r²SCAN+rVV10 run on RbPuSnI6 (P312) finished: computed Eg^dir = 1.05 eV, computed electronic band gap Eg with SOC included = 0.89 eV
r²SCAN+rVV10 run on trigonal KNaThBr6 (No. 163) finished: computed Eg^dir = 4.54 eV, computed electronic band gap Eg with SOC included = 4.37 eV
HSE06 run on triclinic C10H10CuN2O6P2 (No. 2) finished: computed Eg^dir = 4.60 eV
HSE06 run on monoclinic Cu2NpSb2O4Se2 (No. 12) finished: computed Eg^dir = 1.55 eV
r2SCAN run on monoclinic NaRaScSi2O7 (No. 11) finished: computed Eg^dir = 5.26 eV, computed electronic band gap Eg with SOC included = 5.21 eV
HSE06 run on monoclinic Ag2HgGeF8 (No. 10) finished: computed Eg^dir = 2.87 eV, computed electronic band gap Eg with SOC included = 2.83 eV, computed Eg^dir (with SOC) = 2.83 eV
HSE06 run on BaAg2Se2 (P-3m1) finished: computed Eg^dir = 1.61 eV, computed electronic band gap Eg with SOC included = 1.52 eV
HSE06 run on InSbSe (Pm) finished: computed Eg^dir = 1.67 eV, computed electronic band gap Eg with SOC included = 1.31 eV, computed Eg^dir (with SOC) = 1.61 eV